DFT results

Calculations on an Ni atom inserted into amorphous SrTiO3 (charge +2, mean over cells) with r2SCAN meta-GGA (remark: not checked against measurements; a learned potential made the glass) yield a barrier to migrate 10 Å from its lowest site of 2.14 eV.
With r2SCAN meta-GGA, we obtain for an isolated Co atom dissolved in low-density a-SiO2 (charge 0, mean over cells) (remark: not checked against measurements; the glass is a bond-switching model; an electronic state is unsure) a barrier to migrate 10 Å from its lowest site of 1.20 eV.
With HSE06 on r²SCAN geometries, we obtain for an extra Rh atom in amorphous As2Se3 (charge +1, mean over cells) (remark: the same calculation in r2SCAN missed its lab check; a learned potential made the glass; the guest binds to a flaw of the glass in some cells; a lower path may be missing) a barrier to migrate 10 Å from its lowest site of 1.91 eV.
Calculations on interstitial Ru in amorphous SiOCN containing 11% H (charge 0, mean over cells) with DD-PBE0 on r²SCAN geometries (remark: not checked against measurements; the glass is a bond-switching model; a saddle is unconfirmed; an electronic state is unsure; a lower path may be missing) yield a barrier to migrate 10 Å from its lowest site of 2.39 eV.